Task: estimate the DFT-r2SCAN result for a ZnGaON(010) slab (Pca21, orthorhombic).
Answer: ionisation energy 5.6 eV

Q: What does DFT-r2SCAN give for a Ba3In2O5Cl2(001) slab (I4/mmm, tetragonal)?
A: The ionisation energy is 5.7 eV.

Task: estimate the DFT-r2SCAN result for a NiTi2O5(110) slab (Cmcm, orthorhombic).
Answer: ionisation energy 6.2 eV

Task: estimate the DFT-r2SCAN result for an ordered Cd0.25Zn0.75O(102) slab (I-42m, tetragonal).
Answer: ionisation energy 5.9 eV

Q: What does DFT-r2SCAN give for an α-lithium aluminium oxide(10-14) slab?
A: The ionisation energy is 6.2 eV.

Task: estimate the r2SCAN+rVV10 result for a Li2BaTa2O7(001) slab (I4/mmm, tetragonal).
Answer: ionisation energy 6.0 eV

Q: What does DFT-r2SCAN give for a SrHf4N6(130) slab (Cmcm, orthorhombic)?
A: The ionisation energy is 3.6 eV.

Q: What does r2SCAN+rVV10 give for the (001) surface of Cu2InGaS4 (I-42m)?
A: The ionisation energy is 5.0 eV.

Task: estimate the DFT-r2SCAN result for a Ca2BN2F(210) slab (Pnma, orthorhombic).
Answer: ionisation energy 4.3 eV

Q: What does DFT-r2SCAN give for an YAlTeO6(10-12) slab (P-31c, trigonal)?
A: The ionisation energy is 6.6 eV.

Task: estimate the DFT-r2SCAN result for the (100) surface of Sc2Mo3O12 (Pbcn).
Answer: ionisation energy 8.5 eV

Task: estimate the DFT-PBEsol result for a BiScO4(101) slab (P2/c, monoclinic).
Answer: ionisation energy 5.8 eV

Q: What does r2SCAN+rVV10 give for a SrZn2Sb2(10-11) slab (P-3m1, trigonal)?
A: The ionisation energy is 3.9 eV.

Task: estimate the r2SCAN+U+rVV10 result for the (110) surface of La3VO6 (Cmc21).
Answer: ionisation energy 2.4 eV

Q: What does DFT-r2SCAN give for a KCu2TaSe4(010) slab (Ama2, orthorhombic)?
A: The ionisation energy is 4.6 eV.

Q: What does DFT-r2SCAN give for a NaTbP2S6(011) slab (P-1, triclinic) (remark: 4f levels left out)?
A: The ionisation energy is 6.0 eV.